Task: estimate the r2SCAN+rVV10 with HSE06 band edges result for Ga2Te5(100) with a PtIn2(111) overlayer (remark: this method failed a lab check: a barrier's change between two metals on one substrate).
Answer: n-type Schottky barrier height 1.14 eV and p-type Schottky barrier height 0.36 eV

Task: estimate the r2SCAN+rVV10 with HSE06 band edges result for P4/mmm TiAl(110) on I4/mmm Ba2SnO4(001) (remark: this method failed a lab check: a barrier's change between two metals on one substrate).
Answer: n-type Schottky barrier height 0.17 eV and p-type Schottky barrier height 4.25 eV